* O/Rh(211) (stepped surface), O coverage 5.6 atoms/nm² (4 per cell), most weakly bound adatom at its most stable site, the rest staying adsorbed: rev-vdW-DF2 largest atomic displacement in the host lattice caused by all the cell's oxygen atoms together 0.26 angstrom, substrate deformation energy per supercell caused by all its O atoms 0.79 eV
* H/Ru(10-15) (stepped surface), H coverage 9.9 atoms/nm² (10 per cell), most weakly bound adatom at its most stable site, the rest staying adsorbed: rev-vdW-DF2 largest atomic displacement in the host lattice caused by all the cell's hydrogen atoms together 0.08 angstrom, substrate deformation energy per supercell caused by all its H atoms 0.19 eV
* subsurface interstitial F under the Ni-terminated δ-Ni2Si(100) surface, axes b < a < c, the most weakly bound atom of an adsorbed layer of 9.6 F atoms/nm² (5 per cell), with the others left on the surface, most stable site up to 2.15 Å deep: rev-vdW-DF2 (remark: the layer reconstructs the surface, and other reconstructions may be lower; a whole plane shifted sideways, so it may depend on the slab's size) largest atomic displacement in the host lattice caused by all the cell's fluorine atoms together 1.36 angstrom, substrate deformation energy per supercell caused by all its F atoms 3.07 eV
* transition-state structure for O diffusing into the W(110) slab, most weakly bound O adatom at a coverage of 10.5 atoms/nm² (6 per cell), the rest remaining adsorbed, between its most stable surface site and its most stable subsurface site within 2.15 Å of the surface: rev-vdW-DF2 (remark: the saddle leads to a state with another adatom moved) largest atomic displacement in the host lattice caused by all the cell's oxygen atoms together 0.37 angstrom, substrate deformation energy per supercell caused by all its O atoms 1.60 eV